{"compound": "half-Heusler TaRuSb (110) grown on cubic RbMnF3 (110), coincidence cell 2", "method": "r2SCAN+rVV10 with HSE06 band edges", "valence band offset of TaRuSb with respect to RbMnF3 [eV]": 2.80, "conduction band offset of TaRuSb with respect to RbMnF3 [eV]": -1.44}
{"compound": "Fe4Si2Zr", "space_group": "P42/mnm", "system": "ISPIN = 1", "method": "DFT-r2SCAN", "volume [Å³/atom]": 12.3}
{"compound": "monoclinic Al2O3 (100) grown on tetragonal CdZnTe2 (100) [zincblende (110)]", "method": "r2SCAN+rVV10 with HSE06 band edges", "valence band offset of Al2O3 with respect to CdZnTe2 [eV]": -2.51, "conduction band offset of Al2O3 with respect to CdZnTe2 [eV]": 2.60}
{"compound": "film of cubic TaN (100) on monoclinic Cu2GeSe3 (010)", "method": "r2SCAN+rVV10", "shortest distance across the interface [angstrom]": 2.64, "interfacial dipole shift [eV]": -1.87}
{"compound": "film of hexagonal WSe2 (0001) on trigonal SrZn2As2 (0001)", "method": "r2SCAN+rVV10", "interfacial work of separation [J m-2]": 0.381, "shortest distance across the interface [angstrom]": 3.00, "interfacial dipole shift [eV]": -0.264}
{"compound": "film of monoclinic ZnWO4 (010) on scheelite-type ZrGeO4 (001)", "method": "r2SCAN+rVV10", "interfacial work of separation [J m-2]": 1.77, "shortest distance across the interface [angstrom]": 2.10, "interfacial dipole shift [eV]": -0.417}
{"compound": "Al4CaZn2", "space_group": "Cmmm", "method": "DFT-r2SCAN", "magnetic moment [μB/atom]": 0.00}
{"compound": "a-SiO2 with a Ti3Mo metal gate", "method": "DFT-r2SCAN", "remark": "a learned potential made the glass", "WF_eff [eV]": 3.86, "vacuum work function of the separated metal slab [eV]": 3.52, "unrelaxed work of separation [J m-2]": 2.81}
{"compound": "film of L12 NbRh3 (100) on monoclinic As2Te3 (001)", "method": "r2SCAN+rVV10", "shortest distance across the interface [angstrom]": 2.35, "interfacial dipole shift [eV]": 0.489}
{"compound": "monolayer Sb2Te3 contacted by AuAl2 (111)", "method": "r2SCAN+rVV10 with HSE06 band edges", "remark": "this method failed a lab check: a barrier's change between two contacts, against spectra", "electron injection barrier [eV]": -0.396, "hole injection barrier [eV]": 1.13}
{"compound": "Mn3Co4Ga", "space_group": "I4/mmm", "method": "DFT-r2SCAN", "rigidity modulus [GPa]": 116, "E-modulus [GPa]": 290}
{"compound": "Rh (001) in contact with BaO (001) (rock salt type)", "method": "r2SCAN+rVV10", "separation between the metal and substrate slabs [angstrom]": 2.29}
{"compound": "ordered CdTe0.75Se0.25", "space_group": "Pmm2", "method": "r2SCAN+rVV10", "enthalpy of formation [eV/atom]": -0.56}
{"compound": "I4/mcm Ta2B(101) on Pnma Tl2BeF4(001)", "method": "r2SCAN+rVV10 with HSE06 band edges", "remark": "this method failed a lab check: a barrier's change between two metals on one substrate", "electron injection barrier [eV]": 1.65, "hole injection barrier [eV]": 3.41}
{"compound": "film of fcc Au (110) on rhombohedral LaSb5O12 (10-14)", "method": "r2SCAN+rVV10", "shortest distance across the interface [angstrom]": 2.15, "interfacial dipole shift [eV]": -0.466}
{"compound": "film of L-Mg2NF (101) on orthorhombic OsAs2 (010), coincidence cell 2", "method": "r2SCAN+rVV10", "interfacial work of separation [J m-2]": 0.705, "shortest distance across the interface [angstrom]": 1.90, "interfacial dipole shift [eV]": -2.08}
{"compound": "ZnO/Mg0.1875Cd0.125Zn0.6875O on ZnO(10−10)", "method": "HSE06 + SOC", "remark": "this method failed a lab check: barrier for holes", "valence band offset of ZnO with respect to Mg0.1875Cd0.125Zn0.6875O [eV]": 0.152}
{"compound": "Pnnm CaCl2(010) on P63/mmc MoTe2(0001)", "method": "r2SCAN+rVV10", "interfacial work of separation [J m-2]": 0.175, "shortest distance across the interface [angstrom]": 3.50, "interfacial dipole shift [eV]": 0.603}
{"compound": "orthorhombic Sr3P4 (110) grown on wurtz-stannite Cu2ZnSiS4 (010), coincidence cell 2", "method": "r2SCAN+rVV10 with HSE06 band edges", "valence band offset of Sr3P4 with respect to Cu2ZnSiS4 [eV]": 0.968, "conduction band offset of Sr3P4 with respect to Cu2ZnSiS4 [eV]": -0.231}
{"compound": "Fm-3m CaS(100) on P21/c La2Si2O7(001)", "method": "r2SCAN+rVV10", "interfacial work of separation [J m-2]": 0.809, "shortest distance across the interface [angstrom]": 2.24, "interfacial dipole shift [eV]": -0.0239}
{"compound": "film of cubic NaCl (100) on orthorhombic Ta3N5 (001)", "method": "r2SCAN+rVV10", "interfacial work of separation [J m-2]": 0.672, "shortest distance across the interface [angstrom]": 2.37, "interfacial dipole shift [eV]": -0.338}
{"compound": "junction between SiGe (Ge fraction 0.4375) and Si grown on Si(001)", "method": "HSE06 + SOC", "conduction band offset of Si with respect to Si0.5625Ge0.4375 [eV]": -0.150, "valence band offset of Si0.5625Ge0.4375 with respect to Si [eV]": 0.456, "calculated E_g(Si0.5625Ge0.4375) [eV]": 0.816, "calculated E_g(Si) [eV]": 1.12}
{"compound": "tetragonal BaS3 (101) grown on tetragonal CuGaSe2 (101)", "method": "r2SCAN+rVV10 with HSE06 band edges", "valence band offset of BaS3 with respect to CuGaSe2 [eV]": -0.521, "conduction band offset of BaS3 with respect to CuGaSe2 [eV]": 0.567}
{"compound": "film of fcc Al (111) on hexagonal Ti2InN (0001)", "method": "r2SCAN+rVV10", "interfacial work of separation [J m-2]": 3.70, "shortest distance across the interface [angstrom]": 2.59, "contact potential across the interface [eV]": -0.757}